First-principles data

compound; space group; theory; result
BaRh2As2; C2/c; r²SCAN; "field gradient Vzz (As) -7.58 ×10²¹ V/m²; field gradient's asymmetry (As) 0.31; quadrupole coupling size (As) 57.0 MHz; highest NQR line (As) 29.0 MHz"
monoclinic VTe2 (vanadium ditelluride); C2/m, no. 12; r²SCAN+rVV10; "field gradient Vzz (V) 3.38 ×10²¹ V/m²; field gradient's asymmetry (V) 0.42; quadrupole coupling size (V) 4.25 MHz; highest NQR line (V) 0.894 MHz"
monoclinic Ag1 Cl8 Na2 U1; P2/m, no. 10; r²SCAN+U; "field gradient Vzz (Na) 0.75 ×10²¹ V/m²; field gradient's asymmetry (Na) 0.03; quadrupole coupling size (Na) 1.88 MHz; highest NQR line (Na) 0.939 MHz; field gradient Vzz (Ag) -15.4 ×10²¹ V/m²; field gradient's asymmetry (Ag) 0.24"
monoclinic S1 Se5 Sr6; C2/m, no. 12; r²SCAN+rVV10; "field gradient Vzz (S) 0.029 ×10²¹ V/m²; field gradient's asymmetry (S) 0.10; quadrupole coupling size (S) 0.049 MHz; highest NQR line (S) 0.025 MHz"
tetragonal CsCmTe4; P4/nbm, no. 125; r²SCAN+rVV10; "field gradient Vzz (Cs) -5.79 ×10²¹ V/m²; field gradient's asymmetry (Cs) 0.00; quadrupole coupling size (Cs) 0.480 MHz; highest NQR line (Cs) 0.103 MHz; field gradient Vzz (Te) 72.2 ×10²¹ V/m²; field gradient's asymmetry (Te) 0.19"
VNi2Pt2; C2/c; r²SCAN; "field gradient Vzz (V) -1.66 ×10²¹ V/m²; field gradient's asymmetry (V) 0.45; quadrupole coupling size (V) 2.09 MHz; highest NQR line (V) 0.438 MHz; field gradient Vzz (Ni) -2.83 ×10²¹ V/m²; field gradient's asymmetry (Ni) 0.31"
monoclinic F5 Ga1 Mn1; C2/c, no. 15; r²SCAN+U; "field gradient Vzz (Mn) -5.10 ×10²¹ V/m²; field gradient's asymmetry (Mn) 0.10; quadrupole coupling size (Mn) 40.7 MHz; highest NQR line (Mn) 12.2 MHz; field gradient Vzz (Ga) 5.77 ×10²¹ V/m²; field gradient's asymmetry (Ga) 0.51"
tetragonal C10H6Cl6CoN2; P-4b2, no. 117; r²SCAN+rVV10; "field gradient Vzz (Co) 10.9 ×10²¹ V/m²; field gradient's asymmetry (Co) 0.57; quadrupole coupling size (Co) 110 MHz; highest NQR line (Co) 22.9 MHz; field gradient Vzz (N) -6.85 ×10²¹ V/m²; field gradient's asymmetry (N) 0.19"
monoclinic Ca2 Ga1 N1 Sn1; P2_1/m, no. 11; r²SCAN; "field gradient Vzz (N) 1.63 ×10²¹ V/m²; field gradient's asymmetry (N) 0.69; quadrupole coupling size (N) 0.808 MHz; highest NQR line (N) 0.745 MHz"
Ca2FePtO6; P21/c; r²SCAN+U; "field gradient Vzz (Ca) -2.28 ×10²¹ V/m²; field gradient's asymmetry (Ca) 0.21; quadrupole coupling size (Ca) 2.25 MHz; highest NQR line (Ca) 0.479 MHz; field gradient Vzz (Fe) -1.11 ×10²¹ V/m²; field gradient's asymmetry (Fe) 0.75"
hexagonal Ac5 Al5 Tl1; P-6m2, no. 187; r²SCAN; "field gradient Vzz (Tl) 2.40 ×10²¹ V/m²; field gradient's asymmetry (Tl) 0.00"
rhombohedral Au1 Ge4 Ni2; R-3m, no. 166; r²SCAN; "field gradient Vzz (Ni) 0.64 ×10²¹ V/m²; field gradient's asymmetry (Ni) 0.00; quadrupole coupling size (Ni) 2.50 MHz; highest NQR line (Ni) 1.25 MHz"
La6NiBi2; P-62m; r²SCAN+rVV10; "field gradient Vzz (Ni) 6.43 ×10²¹ V/m²; field gradient's asymmetry (Ni) 0.16; quadrupole coupling size (Ni) 25.2 MHz; highest NQR line (Ni) 12.7 MHz; field gradient Vzz (Bi) -4.43 ×10²¹ V/m²; field gradient's asymmetry (Bi) 0.80"
monoclinic F1 Li1 Na1 Ni1 O4 P1; P2_1/c, no. 14; r²SCAN+U; "field gradient Vzz (Na) -0.57 ×10²¹ V/m²; field gradient's asymmetry (Na) 0.35; quadrupole coupling size (Na) 1.44 MHz; highest NQR line (Na) 0.735 MHz; field gradient Vzz (Li) 0.119 ×10²¹ V/m²; field gradient's asymmetry (Li) 0.82"
LaYCuZn; P4mm; r²SCAN; "field gradient Vzz (Cu) -0.56 ×10²¹ V/m²; field gradient's asymmetry (Cu) 0.00; quadrupole coupling size (Cu) 2.96 MHz; highest NQR line (Cu) 1.48 MHz; field gradient Vzz (Zn) -0.98 ×10²¹ V/m²; field gradient's asymmetry (Zn) 0.00"
tetragonal As2 Bi1 Ca2; P4/mbm, no. 127; r²SCAN+rVV10; "field gradient Vzz (Ca) 2.32 ×10²¹ V/m²; field gradient's asymmetry (Ca) 0.53; quadrupole coupling size (Ca) 2.29 MHz; highest NQR line (Ca) 0.476 MHz; field gradient Vzz (Bi) -59.3 ×10²¹ V/m²; field gradient's asymmetry (Bi) 0.00"
monoclinic Cl1 F1 H1 Rb3; P2_1/m, no. 11; r²SCAN+rVV10; "field gradient Vzz (H) 0.016 ×10²¹ V/m²; field gradient's asymmetry (H) 0.60; quadrupole coupling size (H) 0.0011 MHz; highest NQR line (H) 0.001 MHz; field gradient Vzz (Cl) -0.28 ×10²¹ V/m²; field gradient's asymmetry (Cl) 0.14"
ZnSiP; C2/m; r²SCAN; "field gradient Vzz (Zn) 13.8 ×10²¹ V/m²; field gradient's asymmetry (Zn) 0.05; quadrupole coupling size (Zn) 40.6 MHz; highest NQR line (Zn) 12.2 MHz; field gradient Vzz (Si) 1.54 ×10²¹ V/m²; field gradient's asymmetry (Si) 0.08"
tetragonal Ba1 Co1 Cu1 La1 O5; P4mm, no. 99; r²SCAN+U; "field gradient Vzz (Ba) 3.71 ×10²¹ V/m²; field gradient's asymmetry (Ba) 0.00; quadrupole coupling size (Ba) 21.2 MHz; highest NQR line (Ba) 10.6 MHz; field gradient Vzz (La) -10.6 ×10²¹ V/m²; field gradient's asymmetry (La) 0.00"
monoclinic As1 Bi2 Te1 Y4; P2/m, no. 10; r²SCAN+rVV10; "field gradient Vzz (As) -1.49 ×10²¹ V/m²; field gradient's asymmetry (As) 0.18; quadrupole coupling size (As) 11.2 MHz; highest NQR line (As) 5.63 MHz; field gradient Vzz (Te) -3.73 ×10²¹ V/m²; field gradient's asymmetry (Te) 0.08"
Ti4WCo5; P4/mmm; r²SCAN; "field gradient Vzz (W) 3.02 ×10²¹ V/m²; field gradient's asymmetry (W) 0.00"
orthorhombic SiO2 (silica); Imma, no. 74; r²SCAN; "field gradient Vzz (Si) 0.75 ×10²¹ V/m²; field gradient's asymmetry (Si) 0.00"
Y6Ge3Se2S; C2/m; r²SCAN; "field gradient Vzz (Se) -3.04 ×10²¹ V/m²; field gradient's asymmetry (Se) 0.18; field gradient Vzz (S) -1.35 ×10²¹ V/m²; field gradient's asymmetry (S) 0.38; quadrupole coupling size (S) 2.26 MHz; highest NQR line (S) 1.16 MHz"
tetragonal Ga5 Ni4 Rh1; P4/mmm, no. 123; r²SCAN; "field gradient Vzz (Rh) 3.51 ×10²¹ V/m²; field gradient's asymmetry (Rh) 0.00"